* silicon carbodiimide nitride (Aea2, orthorhombic), Co_Si: r2SCAN nearest-neighbour Co–N distance, charge state 0 1.83 Å, off-centre displacement of the Co atom at charge 0 0.09 Å, nearest-neighbour Co–N distance, charge state -1 1.85 Å, off-centre displacement of the Co atom at charge -1 0.15 Å, nearest-neighbour Co–N distance, charge state -2 1.90 Å, off-centre displacement of the Co atom at charge -2 0.21 Å
* Si dangling bond back-bonded to three O atoms near the SiO2/Si(110) interface, 4.3 Å into the amorphous SiO2 from interface 2, total charge 0, reaction: Si• + NH3 → Si-NH2 + H: HISS + transition-state theory with a kT/h prefactor (remark: one path at one site in one model; the bonds that change differ from those named; an end point may not be fully relaxed; not checked against measurements) log10 k_−1 (k_−1 in s⁻¹, reverse step, ZPE-corrected) at 125 °C 5.9, log10 k_−1 (k_−1 in s⁻¹, reverse step, ZPE-corrected) at 400 °C 9.0
* cubic boron arsenide (F-43m, cubic), Y_B, charge +2, Y relaxed off the site: r2SCAN (remark: rough, as its electronic state depends on the k-points; sensitive to a small gap between the defect's levels) stretching constant k(Y–As) for the nearest As among atoms neighboring Y or its starting site 13.8 eV/Å², Y–As stretching force constant for the 2nd to 3rd nearest As atoms among the neighbors of Y and of its initial site 12.3 eV/Å², k_stretch(Y–B) for the 2 nearest B neighbouring Y or its starting site 2.8 eV/Å², Y–As stretching force constant for the 4th nearest As among the neighbors of Y and of its initial site 4.1 eV/Å²
* Ge(110) with a monolayer of H (one on each outermost Ge atom), etch step (*Ge)(*GeH)2GeF + HF(g) + H2O(g) → (*GeH)2GeF2 + *GeH + H2O(g) (HF breaking the Ge-Ge back bond, with H2O as the proton's relay), 1.36 nm² cell: rev-vdW-DF2//r²SCAN+rVV10 (remark: r2SCAN+rVV10 missed its lab check on barriers; a higher saddle may lie on the way; a lower path may exist) barrier height ΔE‡ above the adsorbed pre-reaction complex 1.72 eV, transition-state energy minus the sum of the isolated reactant energies 0.83 eV, backward barrier from the surface-bound products 0.90 eV
* H-terminated Si(100)-(2×1) (one H per dimer atom), band of the C-H stretch of CH bonded to two C and Si (one mode per cell) at the reacting site after the step Si-H* + CoCp2 → Si-C5H5* + CoH(C5H5), 1.2 nm² cell: rev-vdW-DF2 (remark: the product may have lower forms) harm. freq. 2961 1/cm
* wurtzite AlN (P63mc), Si on Al's site next to Zr on Al's site, charge 0, spin 1, about C1 symmetry, nucleus: Zr with 5 N at 2.12 to 2.67 Å, part of the defect and with the most spin: PBEsol on HSE06 geometries (remark: not checked against measurements) quadrupolar coupling constant of ⁹¹Zr 15.0 MHz
* low-cristobalite SiO2(101) (single-silanol coverage: 4.9 nm⁻²), band of the bend of OH bonded to Ga and Si (one mode per cell) at the reacting site before the step Ga-O-H* + HfCl4 → Ga-O-HfCl3* + HCl (earlier: GaMe3 binds at O-H and loses Me as CH4, then H2O replaces the grafted group's Me with OH, releasing CH4 (twice)), 1.6 nm² cell: PBEsol (remark: not checked against measurements; another conformer than in r2SCAN+rVV10; rough, from few k-points) IR band intensity per simulation cell (sum over both field directions parallel to the surface) 110 km/mol
* iridium (Fm-3m, cubic), Si impurity on the (111) surface, unreconstructed, with the B step (close-packed, with a triangular microfacet), on the vicinal (332) surface with terraces 12.5 Å wide, one Si per 8.1 Å of step, with Si in place of a top-layer Ir atom in the terrace's middle: PBEsol z − z(unrelaxed terrace) -0.13 Å, nearest Si–Ir separation 2.60 Å
* reconstructed hydroxylated hexagonal La2O3(0001) (OH-terminated) with 5.0 OH/nm² replaced by Br, reaction OH(surface) + 1/2 Br2(g) → Br(surface) + 1/2 O2(g) + 1/2 H2(g), 1.20 nm² cell: r²SCAN+rVV10 (remark: not checked against measurements; a rebuilt layer, which a real surface needn't reach) average ΔE of reaction over the coverage range from zero to the present coverage 0.93 eV
* initially bare anatase TiO2(001), after adsorbing 7.0 HBr per nm², 1.28 nm² cell: r²SCAN+rVV10 (remark: a rebuilt layer, which a real surface needn't reach; the starting surface has a lower form) ⟨q_Bader⟩ before modification, lifted surface O bonded to 2 added H -1.10 e, mean Bader charge after the modification, lifted surface O bonded to 2 H of the added atoms -1.24 e, mean d(O–Ti) of intact back bonds before modification (lifted surface O bearing 2 added H) 2.194 Å, average length of the remaining back bonds to Ti on the modified surface, for lifted surface O binding 2 added H 2.081 Å
* Si–Si bond cleavage by water in the Si cluster model Si(SiH3)(OH)2-SiH3 in the aqueous phase, 1 further explicit water, in pure water, associative path: ωB97M-V/C-PCM//B3LYP-D4 (remark: this method missed its lab check) ΔG‡(25 °C, largest rise from reactants or any earlier minimum) 115.9 kJ mol⁻¹, lg(k/s⁻¹) per bond from Eyring theory in pure H2O at 25 °C -7.5
* a single Ti adatom at a close-packed step of Nb(110): RPBE (remark: the same calculation in r2SCAN+rVV10 missed its lab check on metal adatoms; functionals disagree on its spin; the slab's magnetism may be an artefact) E_ads(step foot) relative to the gas-phase atom (negative = exothermic) -4.861 eV
* free-standing (011) slab of polar orthorhombic (Pca21) Hf0.5Zr0.5O2 with 8 cation layers, polar axis c, Hf and Zr in alternate planes, 1×2 cell, with 1 × (OH⁻ added on the positive face and H⁺ added on the negative face) per 75 Å² cell: one-shot HSE06 on r²SCAN+rVV10 orbitals and geometries (remark: not checked against measurements; sensitive to the arrangement of H; the k-mesh can miss a band edge) electron affinity from the bulk CBM at the negative polar surface 1.64 eV
* an O vacancy with added NH near the interface of amorphous SiO2 on monolayer MoS2, 1.8 Å into the amorphous SiO2 from interface 1: HSE06+D3(BJ) (remark: one site in one model; shallow levels aren't counted) charge state stable throughout the bandgap of single-layer MoS2 0.00 e
* atom of copper replacing nickel at the coincidence interface joining the (110) face of NiAl to the (0001) face of ruthenium, one solute atom per 0.93 nm², matched at 8:15 surface cells, rotated by 30°, Ru strained by -0.2% and -2.2%: PBEsol (remark: not checked against measurements; an idealized interface, with no sites tried inside the Ru) lowest segregation energy, referenced to a substitutional site in bulk NiAl (negative values favour segregation) -0.36 eV
* amorphous In-Zn-O with In:Zn = 1:2, O atom (bonded to 2 In and 2 Zn at 1.90 to 2.27 Å), defect-free, quenched sample 7: r2SCAN (remark: such values missed their lab check; a learned potential made the glass) C_Q (e²qQ/h) of ¹⁷O 1.46 MHz, ηQ 0.45
* the reaction IrF6* → IrF5* + F* on Al/Ir-terminated IrAl(110) precovered with 3.9 Al per nm², 1.02 nm² cell: RPBE//rev-vdW-DF2 (remark: an adsorbed state may be short-lived; it may split as it lands; only an estimate, as no saddle converged; the top lies below the separated reactants or products) ETS − EIS, with the adsorbed reactant as initial state -0.11 eV
* MgO (Fm-3m), F on O's site next to N on O's site, charge +1, spin 1/2, about C2 symmetry, nucleus: O with 6 Mg at 2.09 to 2.11 Å, 3.02 Å from the atom with the most spin, mean of 2 alike: HSE06 smallest-magnitude principal value of the ¹⁷O hyperfine tensor 0.77 MHz, intermediate-magnitude principal value of the ¹⁷O hyperfine tensor 0.78 MHz, largest-magnitude principal value of the ¹⁷O hyperfine tensor -3.71 MHz, core-polarisation term of the isotropic ¹⁷O HFCC 0.98 MHz
* TiAlN2 (I41/amd, tetragonal), Be_Al, an ordered alloy: r2SCAN q_Bader(Be) 1.75 e, Be site moment, m(Be) 0 Bohr magnetons, Ω_rel -1.8 Å³, nearest Be–N separation 1.81 Å
* β-Ga2O3(010) (clean, reconstructed surface), recoil ejection of O from the surface, kick 25° from the outward normal at a random open azimuth to the O atom, which has 2 O-Ga bonds to the surface and is outermost, 1.37 nm² cell at 0 K: r2SCAN (remark: not checked against measurements) neutral O removal energy at frozen geometry 6.33 eV
* the reaction Ni(cyclo[C(CHCH3)CHCHCHCH])(EtCp)* → Ni(EtCp)* + cyclo[C(CHCH3)CHCHCHCH]* on Al-terminated NiAl(100): RPBE//rev-vdW-DF2 (remark: this method puts whole depositions too far uphill; a bond is so stretched that an adsorbate may be little more than its pieces) ΔE of reaction with adsorbates at infinite separation -1.19 eV
* amorphous InGaZnO_x (In/Ga/Zn molar ratio 2/3/1), In atom (bonded to 6 O; 3.99 Å from the defect) at an O vacancy (charge 0; the missing O was bonded to 1 In, 2 Ga and 1 Zn; nearest metals In at 1.6 Å, Ga at 1.7 Å, Ga at 2.3 Å, Zn at 2.8 Å and Ga at 3.4 Å): HSE06 on r²SCAN geometries (remark: such values missed their lab check, which had only other elements; a learned potential made the glass; the sign means little, as η is near 1) QCC C_Q for In-115 257 MHz
* clean Pt(111), ordered monolayer of the phosphonic acid C4H11O3P (R-PO(OH)2 → RPO3* + H2, R = butyl): r²SCAN+rVV10 on rev-vdW-DF2 geometries (remark: not checked against measurements; a small difference, which magnifies errors) ΔE_rxn per additional molecule for a coverage change from 3.75 to 4.28 nm⁻² (exothermic if negative) -0.6 eV, ΔE_rxn per additional molecule for a coverage change from 4.28 to 5.00 nm⁻² (exothermic if negative) -0.2 eV
* InGaZnO4 (amorphous, low density, 5.53 g/cm³), O atom (bonded to 1 In, 1 Ga and 2 Zn; 2.84 Å from the defect) at an O vacancy with one H 2.6 Å away (charge -1; as H on metal; the missing O was bonded to 2 In and 1 Zn; the metals nearest to the vacant site are In at 1.5 Å, In at 1.9 Å, Zn at 3.3 Å, Zn at 3.4 Å and Zn at 3.5 Å): r2SCAN (remark: not checked against measurements; a learned potential made the glass; the structure isn't a minimum in HSE06; metals trap two of the electrons, and in HSE06 such forms are almost never as stable as charge +1; without the cell's charged background, about 0.2 eV higher per unit of positive charge; with the core hole its sign may differ) initial-state O 1s binding energy relative to the average for oxygen in the defect-free film 0.48 eV, initial-state O 1s core-level binding energy shift relative to the same atom in the defect-free structure 0.40 eV
* Na and B co-doped wurtzite ZnO (25% and 25% of cation sites, respectively), stress-free, one quasi-random Zn24Na12B12O48 cell, single domain: LDA (remark: not checked against measurements) piezoelectric stress constant e33 0.96 C/m², piezoelectric stress constant e31 -0.30 C/m², piezoelectric stress constant e15 -0.38 C/m², e31,f -0.85 C/m²
* gas-phase dissociative ionization e⁻ + YCp2(SiH3) → YCp2 + SiH3⁺ + 2 e⁻: ωB97M-V//ωB97X-D3(BJ) (remark: not checked against measurements) thermodynamic threshold (T = 0 K) 10.89 eV
* Ru_i in amorphous TiSi2O6, mean over cells' lowest sites: r2SCAN (remark: not checked against measurements; a learned potential made the glass; charge or spin leaves the guest in some cells) ε(+/2+) − Ev 2.27 eV, ε(0/+) − Ev 2.73 eV
* wurtzite gallium nitride, Pb_Ga, charge 0, spin 1/2, about C3v symmetry, nucleus: Ga with 4 N at 1.92 to 1.96 Å, 3.96 Å from the atom with the most spin, mean of 6 alike: DD-PBE0 on HSE06 geometries (remark: the sign means little, as η is near 1) e²qQ/h for ⁶⁹Ga -5.89 MHz
* In at the Σ3 (110) twist grain boundary in bcc Mo, one solute atom per 0.84 nm²: r2SCAN (remark: only its sign was checked against measurements) effect of solute on work of separation, per solute atom, Rice-Wang (positive = cohesion-enhancing, negative = embrittling), without solute rearrangement to other surface sites -2.05 eV, Δ(2γ_int), solute left at its as-cleaved site -0.39 J/m^2
* the second transition state in the aqueous cleavage of the Si-N bond of SiF3-N(CH3)2 (a cluster model of SiCN) by F⁻, 3 further explicit waters, etchant at 1 mol/L, associative path; at this point: Si-O forms: ωB97M-V/SMD//B3LYP-D4 Si-N WBO (bond to leaving group) 0.68, charge of the central Si in Knizia's intrinsic atomic orbital scheme 1.97 e, IAO charge on the leaving N -0.70 e, Wiberg bond index (WBI) for the incipient Si–O bond 0.07
* non-passivated (11-20) surface of 4H-SiC, C atom (bonded to 3 H and Si; one of 3 alike) of intact adsorbed SiMe3Cl, coverage 0.93 per nm²: HSE06 ΔSCF on r²SCAN+rVV10 geometries (remark: not checked against measurements; at best metastable, as a reacted form is lower) C 1s photoelectron line shift in binding energy, with C coordinated to 3 H and one Si in TMCS vapor set to zero 0.04 eV
* amorphous In-Ga-O with In:Ga = 1:5, Ga atom (with a share of the trapped electrons; neighbours O at 1.92, 1.92 and 1.97 Å; nearest metal Ga at 2.50 Å; 1.87 Å from the defect) at an O vacancy (charge 0; the missing O was bonded to 4 Ga; nearest metals Ga at 1.9 Å, Ga at 1.9 Å, Ga at 2.4 Å, Ga at 2.8 Å and Ga at 3.1 Å): r²SCAN ΔSCF (remark: not checked against measurements; a learned potential made the glass; includes a lasting rearrangement of the glass) Ga 2p core-level binding energy shift relative to the Ga average in the defect-free film -0.59 eV